Simulation summary

formula  system  functional  remark  result
melt-quenched amorphous Zr–Al–O (18.2 at.% Zr, 18.2 at.% Al and 63.6 at.% O)  Cl interstitial  DFT-HSE06  this method missed its lab check; a learned potential made the glass; only 2 of 6 sites gave a value  standard deviation over sites of the vertical level above valence band (charge 0 to +1) 0.02 eV
amorphous Ta2O5  Ag on Ta's site  DFT-HSE06  this method missed its lab check; a learned potential made the glass; only 3 of 6 sites gave a value  standard deviation over sites of the vertical level above valence band (charge -2 to -3) 0.23 eV